Computed values

- SmPdAl (Pnma): DFT-r2SCAN mass density 7.65 g/cm3, E_compound − E_competing phases -46 meV/atom, density of states at the Fermi energy 0.47 per eV per atom
- PtGaO4 (Cmmm): DFT-r2SCAN volume per atom 10.5 Å3/atom
- Hg3BeTe4 (P-43m): DFT-r2SCAN shear modulus of elasticity 18 GPa, modulus of elasticity in tension 47 GPa
- Ba2HoBiO6 (Fm-3m): DFT-r2SCAN volume per atom 15.8 Å3/atom
- Ca2Cu6P5 (I4/mmm): r2SCAN+rVV10 elongation of the crystal's equilibrium form 1, particle flatness (Wulff model) 1.45, fraction of the Wulff shape covered by the predominant {hkl} family 81 %, Wulff-shape surface energy Σγ_hkl A_hkl/ΣA_hkl 0.884 J/m2, formation energy at a particle size of 5 nm -0.444 eV per atom, sphericity of the equilibrium crystal shape 0.88
- YCoSn (Pnma), non-spin-polarized: r2SCAN+rVV10 heat of formation -0.45 eV per atom
- PbTb2Se4 (P2/m): r2SCAN+rVV10 volume per atom 29.6 Å3/atom
- BaCu3Se3 (C2/m): r2SCAN+rVV10 shear modulus of elasticity 19 GPa, modulus of elasticity in tension 51 GPa